{"formula": "rhombohedral YBiTe3", "sg": "R3m", "case": "scheme: MBD-FI, parts: layers", "xc": "HSE06 without dispersion (on r²SCAN+D4's structures)", "exfoliation energy E_exf at the HSE06 level with no vdW term [meV/Å^2]": 5.2}